tetragonal CuInBr4 in I-4 was studied in DSH, where its calculated band gap equals 4.63 eV. trigonal YCu3AsP in P3m1 (SL with (m, n) = (1, 1)) was studied in SCAN, where its calculated band gap equals 0.00 eV. tetragonal Ti2Si in P4/nmm was studied in PBEsol+DMFT, where its calculated band gap equals 0.00 eV. Within r2SCAN meta-GGA, orthorhombic LaPdGa2Ge in Imm2 is found to have a calculated band gap of 0.00 eV. Within DFT (PBEsol), tetragonal ordered Zr0.5Ti0.5Nb2Cd in P-4m2 (SL with (m, n) = (1, 1)) is found to have a calculated band gap of 0.00 eV. Within HSE06 hybrid DFT, tetragonal Pd2Pt2NiCu3 in P4/mmm (SL with (m, n) = (2, 2)) is found to have a calculated band gap of 0.00 eV. Within HSE03, rhombohedral Zr3Ta3Al2 in R32 is found to have a calculated band gap of 0.00 eV. CoIrPt2Cu2 in C2/m (1 + 1 superlattice) was studied in DFT (PBEsol), where its calculated band gap equals 0.00 eV. rhombohedral Cs2BiSbS4 in R3m (SL with (m, n) = (2, 2)) was studied in r2SCAN+rVV10, where its calculated band gap equals 0.75 eV. Within HSE06 hybrid DFT, triclinic YLuBi2O8 in P-1 (SL with (m, n) = (2, 2)) (remark: doubtful: the cell may not be fully relaxed) is found to have a calculated band gap of 2.36 eV. monoclinic NiZr in P21/m was studied in PBEsol+DMFT, where its calculated band gap equals 0.00 eV. Experiment gives NiZr (CrB type, Cmcm) a band gap of 0 eV (a metal, no gap). Within DD-r2SCANH, monoclinic Ge4N4SO in Cm is found to have a calculated band gap of 4.83 eV. rhombohedral ZrSeHBr in R3m was studied in DFT-LDA, where its calculated band gap equals 1.62 eV. Within r2SCAN meta-GGA, orthorhombic SrMg2Cu in Cmcm is found to have a calculated band gap of 0.00 eV. tetragonal Ta2Pd in I4/mcm was studied in PBEsol+DMFT, where its calculated band gap equals 0.00 eV. tetragonal Co2ZrSi2 in I4/mmm was studied in rSCAN, where its calculated band gap equals 0.00 eV.